First-principles data

Q: What does r2SCAN+rVV10 give for the reaction NH2* → NH* + H* (decomposition of an adsorbed fragment; the group's H moves to a surface Ge atom that is three or more bonds from its site, and its N atom bonds to a surface Ge atom that is bonded to its site) at the two atoms of one dimer (Ge-NH2 and Ge-H) on otherwise unpassivated Ge(001)-(2×1) (2.56 nm² cell)?
A: The ΔZPE‡ is -0.15 eV and the zero-point energy correction to the reaction energy is -0.10 eV.

Q: What does r2SCAN+rVV10 give for the etch step (*O)2SiF2 + F(g) → (*O)SiF3 + *O• (F• breaking the Si-O back bond, from the Si side) on amorphous SiO2 with 4.1 F per nm² (at a site where one Si atom starts bonded to F at 1.56, F at 1.58, O at 1.60, O at 1.61 Å, 1.45 nm² cell) (remark: one patch of a glass that a learned potential made; one site of one small amorphous model; the surface is metastable, as it has a lower form)?
A: The ZPE correction to the activation energy from the adsorbed state is 0.00 eV.